* a-InGaZnO₄, O atom (neighbours Ga at 1.89 Å (which has 4 O), In at 2.12 Å (6 O), Zn at 2.17 Å (4 O), In at 2.19 Å (5 O); 2.78 Å from the defect) at an O vacancy (charge 0; the missing O was bonded to 1 In, 1 Ga and 2 Zn; nearest metals In at 1.7 Å, Zn at 1.9 Å, Zn at 2.1 Å, Ga at 2.6 Å and In at 3.3 Å): r2SCAN with half a core hole (remark: such values missed their lab check; a learned potential made the glass) O K-edge XANES onset shift (same atom, with defect minus without) -0.21 eV, O K-edge XANES centroid shift (same atom, with defect minus without) -0.13 eV